Simulation summary

r²SCAN run on Ti2IrPdCu2In2 in P-4m2, #115, recoil-free γ-ray resonance absorption by iridium-193 finished: electric quadrupole splitting at the iridium nucleus = -0.05 mm/s, electric field gradient (EFG) Vzz at iridium nuclei = -0.33 ×10²¹ V/m², asymmetry parameter η of the Ir EFG tensor = 0.00
r2SCAN+rVV10 run on Rb2Au2Se3 in C2/c, 197Au Mössbauer spectrum finished: electric quadrupole splitting at the gold nucleus = -5.36 mm/s, electric field gradient (EFG) Vzz at gold nuclei = -50.5 ×10²¹ V/m², asymmetry parameter η of the Au EFG tensor = 0.07
r²SCAN run on Au2PtIn in P4/mmm, #123, recoil-free γ-ray resonance absorption by gold-197 finished: electric quadrupole splitting at the gold nucleus = -1.52 mm/s, electric field gradient (EFG) Vzz at gold nuclei = -13.1 ×10²¹ V/m², asymmetry parameter η of the Au EFG tensor = 0.79
r²SCAN run on Ag3Au2In in C2/c, 197Au Mössbauer spectrum finished: electric quadrupole splitting at the gold nucleus = -1.75 mm/s, electric field gradient (EFG) Vzz at gold nuclei = -16.1 ×10²¹ V/m², asymmetry parameter η of the Au EFG tensor = 0.35
r2SCAN+rVV10 run on LaAuSb2 in P4/nmm, #129, recoil-free γ-ray resonance absorption by gold-197 finished: electric quadrupole splitting at the gold nucleus = -0.37 mm/s, electric field gradient (EFG) Vzz at gold nuclei = -3.48 ×10²¹ V/m², asymmetry parameter η of the Au EFG tensor = 0.00
r²SCAN run on MgMnAu2 in P4/mmm, #123, recoil-free γ-ray resonance absorption by gold-197 finished: electric quadrupole splitting at the gold nucleus = -1.03 mm/s, electric field gradient (EFG) Vzz at gold nuclei = -9.27 ×10²¹ V/m², asymmetry parameter η of the Au EFG tensor = 0.52
r²SCAN run on Ba4Au3Si20 in Pm-3n, #223, recoil-free γ-ray resonance absorption by gold-197 finished: electric quadrupole splitting at the gold nucleus = -0.18 mm/s, electric field gradient (EFG) Vzz at gold nuclei = -1.71 ×10²¹ V/m², asymmetry parameter η of the Au EFG tensor = 0.00
r²SCAN run on TiPd4Au4 in I4/mmm, #139, recoil-free γ-ray resonance absorption by gold-197 finished: electric quadrupole splitting at the gold nucleus = 0.81 mm/s, electric field gradient (EFG) Vzz at gold nuclei = 7.39 ×10²¹ V/m², asymmetry parameter η of the Au EFG tensor = 0.44
r²SCAN run on Zr3Ir2PtAl3 in P-62m, 193Ir Mössbauer spectrum finished: electric quadrupole splitting at the iridium nucleus = 6.92 mm/s, electric field gradient (EFG) Vzz at iridium nuclei = 44.8 ×10²¹ V/m², asymmetry parameter η of the Ir EFG tensor = 0.00
r²SCAN run on Cu2AuSi in Pmmm, #47, recoil-free γ-ray resonance absorption by gold-197 finished: electric quadrupole splitting at the gold nucleus = 0.33 mm/s, electric field gradient (EFG) Vzz at gold nuclei = 2.79 ×10²¹ V/m², asymmetry parameter η of the Au EFG tensor = 0.82
r²SCAN run on IrSbSe in P21/c, #14, recoil-free γ-ray resonance absorption by iridium-193 finished: electric quadrupole splitting at the iridium nucleus = 1.05 mm/s, electric field gradient (EFG) Vzz at iridium nuclei = 5.95 ×10²¹ V/m², asymmetry parameter η of the Ir EFG tensor = 0.96
r²SCAN run on Rh3Au2In8 in Cmmm, #65, recoil-free γ-ray resonance absorption by gold-197 finished: electric quadrupole splitting at the gold nucleus = 0.33 mm/s, electric field gradient (EFG) Vzz at gold nuclei = 3.10 ×10²¹ V/m², asymmetry parameter η of the Au EFG tensor = 0.01